Calculated properties

Within DD-PBE0 on HSE06 geometries, a Cl substitutional on C complexed with a B substitutional on Si in 4H-SiC [#186] (4H polytype, charge +1, spin 1/2, on the hexagonal site of C and the quasi-cubic site of Si, about C1 symmetry, nucleus: Si with 4 C at 1.89 to 1.91 Å and 1 Si at 2.64 Å, 2.64 Å from the atom with the most spin) is found to have a net spin within the atom's Voronoi cell of 0.054 electrons.

Within PBEsol on HSE06 geometries, a La substitutional on Hf complexed with a F substitutional on O in monoclinic HfO$_{2}$ [#14] (charge -1, spin 1/2, on the O site with 3 Hf at a mean 2.08 Å, about C1 symmetry, nucleus: Hf with 7 O at 2.04 to 2.25 Å, 5.62 Å from the atom with the most spin) (remark: this charge is never the stable one) is found to have a net spin within the atom's Voronoi cell of 0.014 electrons.